compound & symmetry & system & theory & remark & ⁶⁹Ga isotropic hyperfine coupling [MHz] & ⁶⁹Ga anisotropic hyperfine parameter b (A∥ = a + 2b) [MHz] \\
\hline
wurtzite GaN & No. 186 & manganese-vacancy pair (Mn$_{\mathrm{Ga}}$–Vac$_{\mathrm{Ga}}$), charge -3, spin 2, about Cs symmetry, nucleus: Ga with 4 N at 1.92 to 1.96 Å, 3.24 Å from the atom with the most spin, mean of 2 alike & PBEsol on HSE06 geometries & may be spin-contaminated; the isotropic part lacks core polarization & 14.0 & 0.65 \\